{"formula": "Ti2Pr2O5S2", "sg": "I4/mmm", "xc": "DFT (r2SCAN)", "mean Pr Bader volume [Å3]": 16.6, "mean Ti Bader volume [Å3]": 7.5, "mean O Bader volume [Å3]": 14.9, "mean S Bader volume [Å3]": 24.5}